Calculated properties

At the DFT (r2SCAN) level, Ag2Mg10Y [Fmmm] shows a formation energy of -0.10 eV/atom.
According to DFT (r2SCAN), the Ga3Co2Mn (103) surface [P4/mmm] has a surface energy of 1.35 J/m2.